Compound; Space group; Case; Theory; Result
TiNbZn2; P4/mmm; -1% uniaxial strain along [100]; HSE06 hybrid DFT; "electronic density of states near the Fermi level (within about 0.2 eV) 0.482 states/eV per atom; mean Fermi speed 5.074 10⁵ m/s; ΔE vs. the undeformed cell 0.679 meV/atom; σ_uniaxial (tensile > 0) -1.321 GPa"
AgAu₄Ba₂Sb₃; P-4m2; -; optB88-vdW; electronic density of states near the Fermi level (within about 0.2 eV) 0.286 states/eV per atom
CaMgSn; P4/nmm; -; DFT (PBEsol); "electronic density of states near the Fermi level (within about 0.2 eV) 0.198 states/eV per atom; isotropic shear modulus μ (Hill approximation) 27.03 GPa; Hill-averaged Young's modulus 66.90 GPa; elastic stiffness c11 79.90 GPa; elastic stiffness c12 21.49 GPa; elastic stiffness c13 25.34 GPa"
AuBO2; I-42d; -; PBEsol+D3(BJ); electronic density of states near the Fermi level (within about 0.2 eV) 0.428 states/eV per atom